the reaction HCO* → CH* + O* on Ru(0001) was studied in rev-vdW-DF2 (remark: this method missed its lab check), where its activation barrier from the adsorbed reactant equals 0.81 eV.
the reaction Mo((CH3)3CN)2(N(CH3)2)(NH)* → Mo((CH3)3CN)2(N(CH3)2)* + NH* on Mo/N-terminated β-Mo2N(001) was studied in optB88-vdW//rev-vdW-DF2 (remark: the same calculation in rev-vdW-DF2 missed its lab check; the program warned about an electronic state), where its activation barrier from the adsorbed reactant equals 1.06 eV.
CHCHC(a) → CHCC(a) + H(a) on the Al-terminated (110) face of Al3Ti was studied in rev-vdW-DF2 (remark: this method missed its lab check; the surface itself rearranges; the saddle is mainly another motion than the bond's breaking), where its activation barrier from the adsorbed reactant equals 1.20 eV.
the reaction CH2NH2* → CHNH2* + H* on Si-terminated CoSi2(111) was studied in RPBE//rev-vdW-DF2, where its activation barrier from the adsorbed reactant equals 0.45 eV.